DFT results

1. Cl2Mg, nanosheet, biaxial strain ε∥ = +0.5%: DFT (PBEsol) lowest zone-centre optic mode frequency (negative when imaginary) 154.6 1/cm
2. Al3CeCo2 (P6/mmm): DFT (PBEsol) lowest zone-centre optic mode frequency (negative when imaginary) 99.83 1/cm
3. Mn3CdO4 (Pmmm): MACE-MPA-0 (machine-learned potential) (remark: not the ground state) lowest zone-centre optic mode frequency (negative when imaginary) 104.8 1/cm
4. KTaO2 (R3m): DFT (PBEsol) lowest zone-centre optic mode frequency (negative when imaginary) 118.6 1/cm, relative permittivity εr (electronic contribution, averaged over directions) 7.627, long-wavelength index of refraction (isotropic average) 2.762
5. FGeKO3Sr (P-6m2): DFT-LDA lowest zone-centre optic mode frequency (negative when imaginary) -137.5 1/cm
6. ZnSnSeTe (I-4m2): MACE-MPA-0 (machine-learned potential) lowest zone-centre optic mode frequency (negative when imaginary) -90.65 1/cm
7. HgPt4Sc5 (P4/mmm): MACE-MPA-0 (machine-learned potential) lowest zone-centre optic mode frequency (negative when imaginary) 39.79 1/cm
8. AlBa2O6Ta (Fm-3m): SevenNet-0 (machine-learned potential) lowest zone-centre optic mode frequency (negative when imaginary) 125.8 1/cm